| compound | system | theory | remark | ¹⁷O QCC (C_Q) [MHz] |
|---|---|---|---|---|
| reduced-density amorphous InGaZnO$_{4}$ (ρ = 5.24 g cm⁻³) | O atom (bonded to 1 In and 2 Ga; 3.06 Å from the defect) at an O vacancy holding one H (charge +1; as H on metal; the missing O was bonded to 2 Ga and 1 Zn; nearest metals Ga at 1.8 Å, Ga at 2.1 Å, Zn at 2.7 Å, In at 3.6 Å and In at 3.9 Å) | LAK on r2SCAN geometries | such values missed their lab check; a learned potential made the glass | -4.08 |